Calculated properties

formula, space group, system, theory, closest In-Ag contact [Å], distance of the indium atom from its nominal lattice position [Å]
metallic silver, Fm-3m, "Cu-In complex formed by replacing two Ag atoms with one Cu and one In, separated by 2.87 Å, their lattice sites by 2.90 Å, 4 host atoms adjacent to both, 108-site supercell", r2SCAN meta-GGA, 2.89, 0.06